1. ZnO, Mn(Zn) defect, charge 0, spin 5/2, about C3v symmetry: DD-PBE0 on HSE06 geometries net spin magnetization summed over all Mn sites 4.62 electrons, net spin magnetization summed over all O sites 0.33 electrons, net spin magnetization summed over all Zn sites 0.05 electrons